r2SCAN predicts that Hf1 Mg2 O4 (Fd-3m) has an energy above competing phases of 78 meV/atom. HSE06 gives K1 Pt2 S6 Sc1 (P-31m) a calculated least direct gap of 2.49 eV. HSE06 gives LaZnNS (P63mc) a calculated band gap of 3.00 eV. r2SCAN gives Ca1 O4 Tc1 (I41/a) an energy of formation of -2.26 eV per atom. r2SCAN gives Li4 O4 Si1 (Cmcm) an energy given off on taking up O2 of 0.00 eV per molecule, an energy given off on taking up CO2 of 1.73 eV per molecule, a mass that the first step takes up as O2 of 0.0 % and a mass that the first step takes up as CO2 of 36.7 %. r2SCAN gives YBi (Pm-3m) a net moment of 0.04 μB per atom. r2SCAN+rVV10 predicts that Ba1 S3 (P21212) has an energy of formation of -1.26 eV per atom. r2SCAN predicts that O8 Sr2 Ti3 (C2/m) has a net moment of 0.00 μB per atom. r2SCAN gives LiMnIrSb (F-43m) an energy of formation of -0.45 eV per atom. r2SCAN gives Al1 Ga1 Pt1 (Pnma) a density of 10.29 g/cm³, an energy above competing phases of 118 meV/atom, a cohesive energy of 4.73 eV/atom and a states at Fermi level of 0.31 per eV per atom. r2SCAN+U predicts that Cs2 F6 Fe1 Tl1 (Fm-3m) has a net moment of 0.00 μB per atom. r2SCAN gives inverse spinel NiFe2O4 (Imma) a density of 5.44 g/cm³, an energy above competing phases of -42 meV/atom and a cohesive energy of 5.20 eV/atom. As measured, NiFe2O4 (inverse spinel, Fd-3m) has a density of 5.33 g/cm³ (powder). HSE06 predicts that Bi1 Ce1 N1 Se2 (P4/nmm) has a calculated band gap of 0.99 eV. PBEsol against the same structure gives Cs2Si2S5 (I-42m) (compare: structure) an energy in PBEsol above the lower structure in its try's report of 27 meV per atom. PBE predicts that B4 Cr2 Re1 V1 (Imm2) has a volume of 9.0 Å³ per atom. r2SCAN predicts that Nb3Ru (Cmmm) has a largest atomic moment of 0.53 μB, a magnetisation of 0.00 T, a size of the spin polarisation at Fermi level of 0.0 % and a lead of parallel spins over the best other order of -3 meV per magnetic atom. r2SCAN gives Ca3EuO4 (P4/mmm) a largest atomic moment of 6.58 μB, a magnetisation of 0.71 T, a size of the spin polarisation at Fermi level of 93 % and a lead of parallel spins over the best other order of 1 meV per magnetic atom. r2SCAN+rVV10 predicts that CsPt2O3 (P-3m1) has a calculated band gap of 1.38 eV. r2SCAN predicts that Ca2 Cd1 Pb2 Sr1 (P-3m1) has a density of 6.30 g/cm³, an energy above competing phases of 48 meV/atom, a cohesive energy of 2.71 eV/atom and a states at Fermi level of 0.46 per eV per atom. r2SCAN predicts that CaSi2CN2 (Cc) has a net moment of 0.00 μB per atom. PBE gives Ag3 Nb1 Se4 (P-43m) a density of 4.98 g/cm³, an energy above competing phases of -62 meV/atom and a cohesive energy of 3.58 eV/atom. HSEsol predicts that MgInAlTe4 (I-4) has an energy of formation of -0.65 eV per atom. G₀W₀@HSE06 predicts that calcite-type NiCO3 has a least direct gap within one spin by G0W0 from HSE06 of 6.89 eV, a splitting of the conduction edge between the spins by G0W0 from HSE06 of 0.00 eV, a band gap by G0W0 from HSE06 of 6.89 eV and a splitting of the valence edge between the spins by G0W0 from HSE06 of 0.00 eV. r2SCAN+U gives Mg1 Mo1 O4 V1 (Imma) a largest atomic moment of 1.69 μB, a magnetisation of 0.00 T and a lead of parallel spins over the best other order of -131 meV per magnetic atom.